Sn2GeTe4 (space group P-1), Sn-site Sb (Sb_Sn), substituted fraction x = 1/10 / DFT (LDA) (remark: doubtful: it includes the strain energy of another functional's geometry) / substitution energy: 0.27 eV